First-principles data

When InF3 (space group Pm-3m) is calculated with revPBE, the minimum optical phonon frequency ω<sub>min</sub> at the Γ point (imaginary modes negative) is 43.06 1/cm.